First-principles data

According to transition-state theory on r2SCAN+rVV10, the reaction Hf(NMe2)4 → HfC8H24N4(H)* (in which the surface's O-H bond parts, with what it took from the surface in brackets; Hf(NMe2)4 = tetrakis(dimethylamido)hafnium) at a full inhibitor layer of 1-hexyne (bound by BuCCH + OH* → C6H9* + H2O; 5.0 per nm²) on amorphous HfO₂ film surface with an areal OH density of 6.7/nm² (1.19 nm² periodic slab, gas held at 10 Pa) (remark: not checked against measurements; a higher saddle may lie on the way; an unconfirmed saddle; one patch of a glass that a learned potential made; the inhibitors move aside, over an unknown barrier; with estimated vibrations) has an Arrhenius activation energy of the reaction from the adsorbed state at 250 °C of 2.70 eV, a log10 of the prefactor of the reaction from the adsorbed state in s⁻¹ at 250 °C of 9.9, a log10 of the rate constant from the adsorbed state in s⁻¹ at 250 °C of -16.1 and a lg(rf / s⁻¹) per site, reverse reaction excluded, T = 250 °C of -27.6.